First-principles data

Calculations on ordered Ba0.5Ca0.5F (10-10) [R-3m] (3.8 Å film) with r2SCAN yield a surface formation energy of 0.5 J m-2.
With PET-OMat-S (machine-learned potential), we obtain for Rb2TlBr3 (001) [Immm] (7.2 Å film) a surface formation energy of 0.2 J m-2.
Calculations on the (001) surface of V2Al3 [P4132] (6.6 Å film) with PET-OMat-S (machine-learned potential) yield a surface formation energy of 1.7 J m-2.
Calculations on BaCaIrGa (11-20) [R3m] (6.5 Å film) with LDA (remark: doubtful: it includes the strain energy of another functional's geometry) yield a surface formation energy of 1.0 J m-2.
With MACE-MPA-0 (machine-learned potential), we obtain for FePd3Cu (001) [Cmcm] (5.8 Å film) a surface formation energy of 1.6 J m-2.
Calculations on ordered Ta2W0.5Mo2.5 (110) [P4/mmm] (9.0 Å film) with r2SCAN+SOC (remark: doubtful: it includes the strain energy of another functional's geometry) yield a surface formation energy of 3.0 J m-2.
With AM05, we obtain for the (100) surface of Sc2Zn2Al [P4/mbm] (6.7 Å film) (remark: doubtful: it includes the strain energy of another functional's geometry) a surface formation energy of 1.7 J m-2.
Calculations on the (001) surface of MoSi2O6 [C2/c] (9.7 Å film) with HSE06 yield a surface formation energy of 1.7 J m-2.
With SCAN, we obtain for ordered PbS0.25Se0.75 (010) [C2/m] (6.4 Å film) (remark: doubtful: it includes the strain energy of another functional's geometry) a surface formation energy of 0.5 J m-2.
Calculations on orthorhombic KCN (001) [Pmmn] (5.3 Å film) with r2SCAN yield a surface formation energy of 0.3 J m-2.
With SevenNet-0 (machine-learned potential), we obtain for the (001) surface of Zr3Al2O [P4132] (5.5 Å film) a surface formation energy of 1.5 J m-2.
With HSE06, we obtain for HfPtAl (10-10) [P-62m] (18.4 Å film) (remark: doubtful: it includes the strain energy of another functional's geometry) a surface formation energy of 2.3 J m-2.
Calculations on KTlAu2Te2 (11-20) [P-3m1] (9.3 Å film) with MS0 (remark: doubtful: it includes the strain energy of another functional's geometry) yield a surface formation energy of 0.3 J m-2.
With r2SCAN, we obtain for NbW6Mo5 (001) [Immm] (20.1 Å film) a surface formation energy of 3.3 J m-2.
With PET-MAD-S 1.6 (machine-learned potential), we obtain for the (10-10) face of heterogenite-3R (HCoO2) (4.9 Å film) a surface formation energy of 2.7 J m-2.
With HISS, we obtain for C40 VSi2 (11-20) [P6_222] (7.5 Å film) (remark: doubtful: it includes the strain energy of another functional's geometry) a surface formation energy of 2.5 J m-2.
Calculations on Ni6SnTeSe (100) [I4mm] (3.7 Å film) with LDA (remark: doubtful: it includes the strain energy of another functional's geometry) yield a surface formation energy of 1.5 J m-2.
Calculations on the (0001) surface of ZrZn3 [P63/mmc] (8.6 Å film) with r2SCAN yield a surface formation energy of 1.5 J m-2.
Calculations on Ti5RuFe4 (110) [P4/mmm] (4.2 Å film) with PBEsol yield a surface formation energy of 2.7 J m-2.
With HSE12s, we obtain for SrMgPd4Sn2 (11-20) [R-3m] (11.3 Å film) (remark: doubtful: it includes the strain energy of another functional's geometry) a surface formation energy of 0.9 J m-2.
With HSE06, we obtain for the (110) surface of Sc2FePt [P4/mmm] (4.5 Å film) (remark: doubtful: it includes the strain energy of another functional's geometry) a surface formation energy of 1.9 J m-2.
With PET-MAD-S 1.6 (machine-learned potential), we obtain for full-Heusler MgPd2Sb (110) (4.6 Å film) a surface formation energy of 0.8 J m-2.
With PBEsol, we obtain for the (101) surface of Ti4PtZn [P4/mmm] (8.9 Å film) a surface formation energy of 2.2 J m-2.
Calculations on Cd3Hg2S3Se2 (100) [C2] (14.1 Å film) with HSE06 yield a surface formation energy of 0.5 J m-2.
Calculations on BiInSe3 (010) [Pnma] (4.1 Å film) with PBEsol yield a surface formation energy of 0.2 J m-2.
With HSE06, we obtain for the (11-20) surface of YCuP [P-6m2] (9.7 Å film) (remark: doubtful: it includes the strain energy of another functional's geometry) a surface formation energy of 1.5 J m-2.
With WC, we obtain for ordered Sn0.4Si0.2Ge0.4 (010) [C2/m] (3.8 Å film) (remark: doubtful: it includes the strain energy of another functional's geometry) a surface formation energy of 0.6 J m-2.
Calculations on Hg3SSe2 (010) [Cc] (6.4 Å film) with HSE06 (remark: doubtful: it includes the strain energy of another functional's geometry) yield a surface formation energy of 0.2 J m-2.
With HSE03, we obtain for the (101) surface of Ta5Rh4Pd [P4/mmm] (8.4 Å film) (remark: doubtful: it includes the strain energy of another functional's geometry) a surface formation energy of 2.7 J m-2.
Calculations on the (110) surface of MgTiTa [P4/nmm] (9.2 Å film) with HSEsol (remark: doubtful: it includes the strain energy of another functional's geometry) yield a surface formation energy of 1.9 J m-2.
Calculations on the (110) surface of Zr5VRu4 [P4/mmm] (6.8 Å film) with r2SCAN (remark: doubtful) yield a surface formation energy of 2.1 J m-2.
With HSE06, we obtain for CoNi2Sn4 (001) [C2/m] (5.0 Å film) (remark: doubtful: it includes the strain energy of another functional's geometry) a surface formation energy of 0.9 J m-2.